Compound & Space group & System & Method & Remark & Result \\
\hline
YPtSi & #62 & neutral Pt on the Si site (Pt$_{\mathrm{Si}}$), 24-atom cell, from the pure elements & rev-vdW-DF2 & doubtful: it includes the strain energy of another functional's geometry & defect formation energy 0.39 eV \\
Mg2RuFeO6 & R3 & neutral Ru-on-Fe antisite, 40-atom cell, from the pure elements & DFT (PBEsol) & doubtful & defect formation energy 1.16 eV \\
K$_{5}$PdO$_{2}$I & #123 & Ba atom occupying a K lattice site (Ba$_{\mathrm{K}}$) (14-fold site), 1 in 20 & HSE06 hybrid DFT & - & calculated largest energy gap near the Fermi level 1.506 eV; calculated occupied-unoccupied gap 0.000 eV \\
IrTe$_{5}$ & - & (010)-oriented film, about 8 Å thick & v2-sregTM & - & WF 4.82 eV \\
SrAs$_{2}$SeS$_{3}$ & #1 & - & r2SCAN meta-GGA & - & elastic-constant Debye temperature T$_{D}$ 170.0 K \\
CuGePS & #160 & - & r2SCAN meta-GGA & - & D(E) averaged from about 0.4 eV below to about 0.4 eV above E$_{F}$ 0.088 states/eV per atom \\
MgMn4O8 & C2 & S substituting for O (site 4 of 4), 1 in 16 & HSE06 hybrid DFT & doubtful: it includes the strain energy of another functional's geometry & substitution energy E$_{sub}$ 3.03 eV \\
NbNi$_{2}$ & - & (001)-oriented film, about 11 Å thick (on the ordered crystal's own axes), with W for the outermost Nb & DFT (PBEsol) & - & average nearest-neighbour interatomic distance 2.496 angstrom; out-of-plane distance between the outermost atoms 8.599 angstrom; nearest-neighbor distance between a substituted site and the rest of the film 2.469 angstrom \\
KLiCu2Cl4 & I222 & (001) surface, 12.0 Å film & rev-vdW-DF2 & doubtful: it includes the strain energy of another functional's geometry & surface energy γ 0.19 J m-2 \\
Mg$_{2}$LaPt(010) slab & #63 & 10.3 Å film & HSE06 hybrid DFT & - & calculated band gap E$_{g}$ 0.00 eV \\
IrNi & R-3m & (10-10) surface, 5.3 Å film & r2SCAN meta-GGA & - & WF 4.91 eV \\
CaCuIn2 & Cmcm & Zr substituting for Ca, 1 in 8 & AM05 & doubtful: it includes the strain energy of another functional's geometry & substitution energy E$_{sub}$ 1.01 eV \\
Ta$_{3}$Ni$_{4}$ & #139 & - & r2SCAN meta-GGA & - & average volume per atom 13.7 Å³ per atom \\
VAlO$_{3}$(100) slab & #11 & 9.8 Å film & PBEsol+U & not the ground state & IP 5.52 eV \\
PbCd$_{5}$S$_{3}$Se$_{3}$ & #8 & - & r2SCAN meta-GGA & - & calculated largest energy gap near the Fermi level 1.206 eV; calculated occupied-unoccupied gap 1.206 eV \\
La3Ga3Al & P-1 & neutral Ga vacancy (next to 2 Ga), 28-atom cell & r²SCAN+D4+SOC & - & D(E) averaged from about 0.4 eV below to about 0.4 eV above E$_{F}$ 0.735 states/eV per atom \\